Simulation summary

compound; case; theory; remark; C 1s core-electron binding energy shift (ΔCEBE) relative to C attached to 3 H and Al in an isolated (CH3)2AlCl molecule [eV]; initial-state part of the C 1s shift (relative to C bonded to 3 H and Al in gaseous AlMe2Cl) [eV]; final-state (screening) part of the C 1s shift (relative to C bonded to 3 H and Al in gaseous AlMe2Cl) [eV]
(101)-oriented α-cristobalite SiO2 with a single-silanol surface concentration of 4.9 × 10¹⁴ cm⁻²; "C atom (bonded to 3 H and Al; C-Al 1.94 Å) of intact adsorbed AlMe2Cl, adsorbate coverage of 0.61 per nm²"; r²SCAN ΔSCF on r²SCAN+rVV10 geometries; not checked against measurements; -1.14; -0.62; -0.52